Computed values

- cubic MoNaO3 in Pm-3m: PET-MAD-S 1.6 (machine-learned potential) total energy with respect to the R-3c structure 2.45 meV per atom